Calculated properties

RbZn4As3 (rubidium zinc arsenide) (#123), neutral H interstitial, 32 atoms/cell
functional: WC
calculated HOMO-LUMO energy gap ΔEHL: 0.000 eV

ZnSnPAs (#25), Si substitutional on As, doped with 12.5% silicon
functional: DFT (PBE)
calculated HOMO-LUMO energy gap ΔEHL: 0.000 eV

W3MoO12 (tungsten molybdenum oxide) (#75), neutral W vacancy defect (site 3 of 3), 32 atoms/cell
functional: DFT (PBEsol)
calculated HOMO-LUMO energy gap ΔEHL: 0.000 eV

Sn2SeTe (R-3m), As substituting for Se, 1 in 7
functional: DFT (LDA)
calculated HOMO-LUMO energy gap ΔEHL: 0.000 eV